Crystal	Symmetry	Method	Remark	Result
BiTaTe4	R-3m	GGA-PBEsol	-	DOS within ~0.2 eV of EF 0.662 states/eV per atom
ordered Mg0.5Zn0.5SnO3	R3, rhombohedral	GGA-PBEsol	-	Debye characteristic temperature from elastic data 475.4 K
PdCoFe4	Pm, monoclinic	PW91	doubtful: it includes the strain energy of another functional's geometry	ΔHf 0.05 eV atom⁻¹
yttrium monoaluminate	R-3, rhombohedral	HSE06@PBE	-	calculated bandgap energy 6.63 eV